Calculated properties

cubic Y$_{2}$O$_{3}$, complex formed by a substitutional Si impurity at the Y site and an O monovacancy, charge +3, C1 symmetry, local vibrational mode: the 3rd highest of 4, mainly a stretch of O-Si / RPBE at r2SCAN's lattice (remark: its lab check passed, but had no case like this) / ω$_{harm}$ 747 cm^-1
α-cristobalite SiO$_{2}$(101) with a single-silanol density of 4.9 nm⁻², band of the Si-O stretch of OH bonded to Hf and Si (one mode per cell) at the reacting site after the step Hf-O-H* + InMe3 → Hf-O-InMe2* + CH4 (earlier: HfCl4 binds at O-H and loses Cl as HCl, then H2O replaces the grafted group's Cl with OH, releasing HCl (three times)), lateral cell size 1.6 nm² / rev-vdW-DF2 (remark: such values missed their lab check in r2SCAN+rVV10; the product may have lower forms) / harmonic vibrational wavenumber ν̃ 829 cm^-1
($\bar{1}$11)-oriented monoclinic HfO$_{2}$ with a bare surface, band of the antisymmetric Mo-F stretch of F bonded to Hf and Mo (one mode per cell) at the reacting site after the step MoF6 → MoF5* + F*, lateral cell size 1.3 nm² / DFT-PBEsol (remark: such values missed their lab check in r2SCAN+rVV10; other bonds also changed, which the equation doesn't show; the product may have lower forms; less sure, as it couples to atoms that were held) / harmonic vibrational wavenumber ν̃ 396 cm^-1
hydroxylated α-Al2O3(0001), with 15.3 bridging OH per nm², band of the symmetric C-H stretch of CH3 bonded to Si (2 modes per cell) at the reacting site after the step O-H* + O-SiMe2(NMe2)* → (O)2SiMe2* + HNMe2 (earlier: SiMe2(NMe2)2 binds at O-H and loses NMe2 as HNMe2), 1.4 nm² cell / DFT-PBEsol (remark: such values missed their lab check in r2SCAN+rVV10; the product may have lower forms) / intensity-weighted harmonic frequency ΣI_iω_i/ΣI_i 2950 cm^-1
amorphous InGaZnO$_{4}$ surface with 6.9 OH groups per nm², band of the symmetric Si-O stretch of O bonded to Ga and Si (mixed with the bend of OH bonded to Ga and In; Ga-O stretch of O bonded to Ga and Si; one mode per cell) at the reacting site after the step O-H* + O-SiH3* → (O)2SiH2* + H2 (earlier: SiH3(NiPr2) binds at O-H and loses NiPr2 as HNiPr2), lateral cell size 1.2 nm² / DFT-PBEsol (remark: such values missed their lab check in r2SCAN+rVV10; one small patch, and a learned potential made the glass; the product may have lower forms) / harmonic vibrational wavenumber ν̃ 923 cm^-1
wurtzite AlN, complex formed by a N interstitial and a N interstitial, charge +1, C1 symmetry, local vibrational mode: the highest of 3, shared by the defect's N and N / PBEsol at r2SCAN's lattice / ω$_{harm}$ 1274 cm^-1
clean Mo(110), band of the rock of CH3 bonded to C (4 modes per cell) at the reacting site after the step Ru(dmbd)(CO)3 → Ru(dmbd)(CO)2* + CO* (dmbd = 2,3-dimethylbutadiene), lateral cell size 1.1 nm² / rev-vdW-DF2 (remark: such values missed their lab check in r2SCAN+rVV10; the product may have lower forms) / intensity-weighted harmonic frequency ΣI_iω_i/ΣI_i 999 cm^-1
Si(111) slab bearing a single chemisorbed OH on every top-layer atom, band of the torsion of OH bonded to Si (2 modes per cell) at the reacting site before the step O-H* + SiMe3(NMe2) → O-SiMe3* + HNMe2, lateral cell size 1.2 nm² / DFT-PBEsol (remark: an idealized termination; less sure, as it couples to atoms that were held) / intensity-weighted harmonic frequency ΣI_iω_i/ΣI_i 321 cm^-1
molybdenite (MoS$_{2}$) (P6$_{3}$/mmc), complex formed by a substitutional F impurity at the S site and a substitutional O impurity at the S site, 2H polytype, at the measured lattice, charge -1, Cs symmetry, local vibrational mode: the 3rd highest of 4 / hybrid DFT (HSE06) (remark: may lie within the host's longitudinal optical band) / ω$_{harm}$ 496 cm^-1
HfZrO4 (Pc), N on O's site next to Y on Zr's site, polar orthorhombic phase, Hf and Zr in alternate (001) planes, charge +1, at a 3-fold site of O, C1 symmetry, local vibrational mode: the only one, mainly a stretch of O-N / DFT (r2SCAN) (remark: its lab check passed, but had no case like this) / ω$_{harm}$ 1051 cm^-1 / harmonic wavenumber after ¹⁴N → ¹⁵N isotopic substitution at the defect N atom 1031 cm^-1 / ¹⁸O-labelled mode wavenumber in the harmonic approximation (label replacing one ¹⁶O at 1.38 Å from the N of the defect) 1026 cm^-1
clean Rh(111), band of the antisymmetric deformation of CH3 bonded to two Rh (the higher in wavenumber of 2 such; one mode per cell) at the reacting site after the step OMe* → O* + CH3* (earlier: OMe is adsorbed alone), lateral cell size 1.0 nm² / r2SCAN+rVV10 (remark: such values missed their lab check in r2SCAN+rVV10; the product may have lower forms) / harmonic vibrational wavenumber ν̃ 1430 cm^-1 / harmonic wavenumber ν̃ of the deuterated analogue (D instead of H) 1035 cm^-1
α-GaN, complex formed by a substitutional B impurity at the Ga site and the Be interstitial, charge 0, C1 but nearly Cs symmetry, local vibrational mode: the 2nd highest of 13 / HSE06 at r2SCAN's lattice / ω$_{harm}$ 1001 cm^-1
clean Ir(111), band of the rock of CH3 bonded to N (the 2nd highest in wavenumber of 3 such; one mode per cell) at the reacting site before the step SiMe3* → SiMe2* + Me* (earlier: SiMe3(NMe2) dissociates at its bond to NMe2), lateral cell size 1.0 nm² / rev-vdW-DF2 (remark: such values missed their lab check in r2SCAN+rVV10) / harmonic vibrational wavenumber ν̃ 1092 cm^-1
bare bixbyite In2O3(111), band of the antisymmetric In-O stretch of O bonded to Hf and three In (mixed with the In-O stretch of O bonded to Hf and two In; one mode per cell) at the reacting site after the step HfCl4 → HfCl3* + Cl*, 1.8 nm² cell / r2SCAN+rVV10 (remark: such values missed their lab check in r2SCAN+rVV10; the product may have lower forms; less sure, as it couples to atoms that were held) / harmonic vibrational wavenumber ν̃ 468 cm^-1
clean W(110), band of the skeletal bend at C bonded to three C and Ru (the 3rd highest in wavenumber of 3 such; 2 modes per cell) at the reacting site after the step Ru(dmbd)(CO)3 → Ru(dmbd)(CO)2* + CO* (dmbd = 2,3-dimethylbutadiene), lateral cell size 1.1 nm² / r2SCAN+rVV10 (remark: such values missed their lab check in r2SCAN+rVV10; the product may have lower forms) / intensity-weighted harmonic frequency ΣI_iω_i/ΣI_i 444 cm^-1 / harmonic wavenumber ν̃ of the deuterated analogue (D instead of H) 383 cm^-1
NH$_{2}$/NH-terminated β-Si$_{3}$N$_{4}$(0001) (6.0 NH$_{2}$ nm⁻², 6.0 NH nm⁻²), band of the symmetric N-C stretch of CH3 bonded to N (2 modes per cell) at the reacting site after the step N-H* + HfCp(NMe2)3 → N-Hf(C5H5)(NMe2)2* + HNMe2, lateral cell size 1.5 nm² / r2SCAN+rVV10 (remark: such values missed their lab check in r2SCAN+rVV10; the product may have lower forms) / intensity-weighted harmonic frequency ΣI_iω_i/ΣI_i 968 cm^-1 / harmonic wavenumber ν̃ of the deuterated analogue (D instead of H) 836 cm^-1
one-third dissociated H$_{2}$S monolayer on zinc-blende ZnS(110) (one molecule per surface Zn, fragments SH and H), band of the bend of SH bonded to three Zn (the lower in wavenumber of 2 such; one mode per cell) at the reacting site after the step S-H* + HfCl4 → S-HfCl3* + HCl, lateral cell size 1.2 nm² / rev-vdW-DF2 (remark: the product may have lower forms; less sure, as it couples to atoms that were held) / harmonic vibrational wavenumber ν̃ 601 cm^-1
zinc-blende GaP (F-43m), Si on Ga's site next to Zn on Ga's site, charge 0, Cs symmetry, local vibrational mode: the 2nd highest of 3 / RPBE at r2SCAN's lattice / ω$_{harm}$ (64-site cell, 1 k-point) 454 cm^-1
clean Ta(110), band of the bend of CH bonded to two C and two Ta (mixed with the bend of CH bonded to two C and Ta; C-C stretch of CH bonded to two C and Ta; the 4th highest in wavenumber of 9 such; 2 modes per cell) at the reacting site after the step RuCp2 → Ru(C5H5)* + C5H5*, lateral cell size 1.2 nm² / rev-vdW-DF2 (remark: such values missed their lab check in r2SCAN+rVV10; the product may have lower forms) / intensity-weighted harmonic frequency ΣI_iω_i/ΣI_i 994 cm^-1
zinc blende ZnSe, complex formed by a Zn monovacancy and the H interstitial, charge -1, C3v symmetry, local vibrational mode: the 2nd highest of 2, a bend or wag of H across its bond to Se, 2-fold degenerate / PBEsol at r2SCAN's lattice / ω$_{harm}$ (64-site cell, 1 k-point) 474 cm^-1